Computed values

Co₂TbGe₂ in I4/mmm was studied in DFT-PBE, where its density equals 8.80 g/cc, its energy relative to competing phases equals -88 meV per atom and its D(EF) equals 0.62 per eV per atom.
SrNa₂As₂ in I4/mmm was studied in DFT (r2SCAN), where its density equals 3.70 g/cc, its energy relative to competing phases equals 79 meV per atom, its cohesive energy per atom equals 2.71 eV per atom and its D(EF) equals 0.09 per eV per atom.
Within DFT-PBE, InCo₄Mn₂Sb in P4/mmm is found to have a density of 9.01 g/cc, an energy relative to competing phases of 19 meV per atom, a cohesive energy per atom of 4.14 eV per atom and a D(EF) of 0.37 per eV per atom.
GaNi₂Mg in Fm-3m was studied in DFT (r2SCAN), where its density equals 7.01 g/cc, its energy relative to competing phases equals 41 meV per atom, its cohesive energy per atom equals 3.77 eV per atom and its D(EF) equals 0.56 per eV per atom.
Gd₂BaO₂F₄ in P-3m1 was studied in DFT-PBE, where its density equals 6.49 g/cc, its energy relative to competing phases equals 56 meV per atom and its cohesive energy per atom equals 6.01 eV per atom.
Within r²SCAN+U, FeRbCl₃ in C2/c is found to have a density of 3.13 g/cc and an energy relative to competing phases of -18 meV per atom.
ordered RbBr₀.₅Cl₀.₅ in R-3m was studied in DFT-PBE, where its density equals 2.95 g/cc, its energy relative to competing phases equals 3 meV per atom and its cohesive energy per atom equals 2.96 eV per atom.
YbCsCl₃ in Pm-3m was studied in r²SCAN+rVV10, where its density equals 4.44 g/cc, its energy relative to competing phases equals -22 meV per atom and its cohesive energy per atom equals 4.01 eV per atom.
Within DFT (r2SCAN), Zn₆Cu₁₁La₂ in R-3m is found to have a density of 8.07 g/cc, an energy relative to competing phases of 29 meV per atom, a cohesive energy per atom of 3.30 eV per atom and a D(EF) of 0.50 per eV per atom.
Within DFT (r2SCAN), Mn₂Sr₃Sb₂Te₂ in R3m is found to have a density of 4.93 g/cc, an energy relative to competing phases of 41 meV per atom and a cohesive energy per atom of 3.63 eV per atom.
LaMn2Ni3 in P6/mmm was studied in DFT (r2SCAN), where its density equals 7.52 g/cc, its energy relative to competing phases equals 39 meV per atom, its cohesive energy per atom equals 4.30 eV per atom and its D(EF) equals 0.50 per eV per atom.
Within DFT (r2SCAN), Heusler Fe2TiSn in Fm-3m is found to have a density of 8.01 g/cc, an energy relative to competing phases of 68 meV per atom, a cohesive energy per atom of 4.43 eV per atom and a D(EF) of 0.55 per eV per atom.
SnFe₂S₄ in Cmmm was studied in DFT (r2SCAN), where its density equals 4.08 g/cc, its energy relative to competing phases equals 47 meV per atom, its cohesive energy per atom equals 3.97 eV per atom and its D(EF) equals 0.20 per eV per atom. In experiments on SnFe2S4 (tetragonal), the density is 4.32 g/cm³ (calculated from lattice parameters).
AlCaN in P4/nmm was studied in DFT (r2SCAN), where its density equals 2.81 g/cc, its energy relative to competing phases equals 164 meV per atom, its cohesive energy per atom equals 4.43 eV per atom and its D(EF) equals 0.13 per eV per atom.
LiMg2Co5Ge2 in R-3m was studied in DFT (r2SCAN), where its density equals 6.77 g/cc, its energy relative to competing phases equals 210 meV per atom, its cohesive energy per atom equals 3.60 eV per atom and its D(EF) equals 0.45 per eV per atom.
Within r²SCAN+rVV10, PdCuK₂Cl₆ in P2₁/m is found to have a density of 2.58 g/cc and a cohesive energy per atom of 3.19 eV per atom.